formula	symmetry	case	measured	method	remark	result
hexagonal SiO$_{2}$	P6$_{1}$22	-	SiO2 (α-quartz): formation enthalpy = -910.7 kJ/mol, or -3.146 eV/atom (298 K, assessed for consistency with phase equilibria)	r2SCAN	-	formation energy -3.05 eV/atom
orthorhombic Mo$_{2}$NbTaC$_{2}$N$_{2}$	Pmm2	-	-	phonons alone in r2SCAN, at 300 K	-	mean free path of electrons at 300 K 33.6 nm
triclinic In$_{2}$CaSrBa$_{2}$Sb$_{2}$O$_{12}$	P1	wavelength: 266, thickness: 1200, diameter: 40, bias: 3, gap: HSE06, bands: semilocal	-	AMSET (on r2SCAN's bands)	-	mobility of electrons in the photodiode 64.1 cm²/(V s); mobility of holes in the photodiode 3.1 cm²/(V s)
orthorhombic Cr$_{3}$VSiB$_{4}$	Imm2	-	-	r2SCAN	-	formation energy -0.48 eV/atom
rhombohedral InCd	R$\bar{3}$m	-	-	G0W0@r2SCAN	-	lifetime of electrons at 2 eV by G0W0 12.7 fs; inelastic mean free path of electrons at 2 eV by G0W0 19.9 nm; inelastic mean free path of electrons at 5 eV by G0W0 4.3 nm; lifetime of holes at 2 eV by G0W0 13.2 fs; inelastic mean free path of holes at 2 eV by G0W0 17.8 nm
orthorhombic SnHfS$_{3}$	Pnma	(103) facet	-	r2SCAN+rVV10	-	surface energy 0.28 J/m2
triclinic Si$_{2}$Te$_{3}$	P1	temperature: 900, bands: hse06, carriers: electrons, doping: 19	-	AMSET without the carriers' screening of phonons (r2SCAN's bands fitted to HSE06's, with spin-orbit coupling)	-	mobility of electrons at 900 K by AMSET 2 cm²/(V s); mobility of electrons at 900 K by AMSET along the second-best axis 2 cm²/(V s); share of polar phonons in the pure crystal's scattering of electrons at 900 K 86 %; rate at which polar phonons scatter electrons in the pure crystal at 900 K 180.3 per ps; mobility with 10¹⁹ electrons per cm³ at 900 K by AMSET 2 cm²/(V s); conductivity with 10¹⁹ electrons per cm³ at 900 K by AMSET 2 S/cm
tetragonal NbTiTe	P4/nmm	-	-	r2SCAN+rVV10	-	volume 21.4 Å³/atom
orthorhombic SiC	Pbam	-	SiC (3C, F-43m): electronic permittivity = 6.52	r2SCAN	-	electronic permittivity by r2SCAN 6.54
trigonal BiCdYBaLi$_{5}$Sb$_{3}$	P3m1	-	-	r2SCAN	-	formation energy -0.86 eV/atom
tetragonal SnCd$_{4}$Li$_{5}$Sb$_{3}$	P$\bar{4}$2m	-	-	r2SCAN	-	net magnetic moment 0.00 μB/atom
AgCuSc2Te4	P3m1	-	-	HSE06	-	volume 27.9 Å³/atom
orthorhombic Zn$_{3}$Pt$_{3}$TiHf$_{2}$	Cmcm	-	-	r2SCAN	-	density 13.29 g/cm³; energy above competing phases -2 meV/atom; cohesive energy 5.19 eV/atom; states at Fermi level 0.37 per eV per atom
hexagonal BeTiGe	P6$_{3}$/mmc	spin-orbit: if heavy	-	r2SCAN	-	resistivity at 300 K of a square wire 8 nm wide in r2SCAN, with any correction for spin-orbit coupling 44.0 μΩ cm
Mg2In4Ge2AsP7	Cm	-	-	HSE06	-	calculated band gap 1.91 eV
tetragonal Sc$_{2}$PS	P4/mmm	-	-	r2SCAN	-	spin polarisation of the current, negative for the minority spin 0.00 %; lowest plasma frequency of any direction 4.89 eV; highest plasma frequency of any direction 5.14 eV; resistivity times mean free path 14.4 10⁻¹⁶ Ω m²; resistivity times mean free path, along the best axis 14.2 10⁻¹⁶ Ω m²; resistivity times mean free path, along the worst axis 14.6 10⁻¹⁶ Ω m²
tetragonal ScSbSe	P4/nmm	-	-	Ziman's formula (on r2SCAN's electron-phonon coupling, with PBEsol's spin-orbit correction)	-	rise of the phonon-limited resistivity with temperature at 300 K in r2SCAN, with any correction for spin-orbit coupling 0.362 % per K
cubic NpZnBa$_{2}$O$_{6}$	Fm$\bar{3}$m	-	-	r2SCAN+U	-	volume 14.6 Å³/atom
tetragonal BaKRb$_{4}$	P4/mmm	-	-	r2SCAN	-	net magnetic moment 0.00 μB/atom
orthorhombic CuAsTe$_{2}$	Pnma	-	-	r2SCAN+rVV10	-	formation energy 0.00 eV/atom
triclinic Al$_{4}$Ba$_{3}$O$_{9}$	P$\bar{1}$	temperature: 300	-	Boltzmann equation in r2SCAN	-	mean lattice thermal conductivity at 300 K by the Boltzmann equation in r2SCAN 2.62 W/(m K); lattice thermal conductivity in its worst direction at 300 K by the Boltzmann equation in r2SCAN 2.29 W/(m K); ratio of the best direction's lattice thermal conductivity to the worst's at 300 K by the Boltzmann equation in r2SCAN 1.31; mean width of the phonons, as a share of their frequency, in r2SCAN at 300 K 2.0 %; share of the lattice thermal conductivity that is tunnelling between modes at 300 K by the Boltzmann equation in r2SCAN 15.00 %
rhombohedral Ti$_{3}$SrN$_{4}$	R$\bar{3}$m	-	-	r2SCAN	-	volume 10.9 Å³/atom
Ba4Bi3HgO12	R-3c	-	-	r2SCAN+rVV10, for the best-conducting or the mean polarisation	-	photon energy at which transitions between bands give an ε2 of 1 for the best-conducting or the mean polarisation 0.90 eV; energy of the lowest plasmon for the best-conducting or the mean polarisation 1.07 eV
triclinic Mo$_{4}$La$_{5}$O$_{16}$	P1	-	-	r2SCAN+U, Reuss's bound at 300 K	-	Reuss bulk modulus at 300 K by r2SCAN+U 127.6 GPa
hexagonal PbTl	P6$_{3}$/mmc	-	-	LDA	-	bulk modulus 48 GPa
cubic Al$_{7}$Li	Fm$\bar{3}$m	-	-	r2SCAN	-	bulk modulus 80 GPa
NdAl2C2	P-3m1	-	-	r2SCAN	4f moments left out	net magnetic moment 0.00 μB/atom
cubic BeNiFe$_{14}$V$_{4}$Ti$_{4}$Si$_{8}$	F$\bar{4}$3m	-	-	r2SCAN	-	shear modulus 117 GPa; Young's modulus 291 GPa
monoclinic W$_{2}$SrBaO$_{2}$N$_{4}$	Pc	(001) facet	-	r2SCAN	may be polar	surface energy 1.81 J/m2
hexagonal MoP	-	-	-	r2SCAN+D4	-	net magnetic moment 0.00 μB/atom
rhombohedral NaSiN	R3m	-	-	HSE06+D3	-	calculated band gap 2.30 eV
tetragonal AlBP$_{2}$	I$\bar{4}$2d	-	-	HSE06 with spin-orbit coupling where it matters, averaged at 300 K, over all directions	-	mean hole mass in HSE06 0.53 mₑ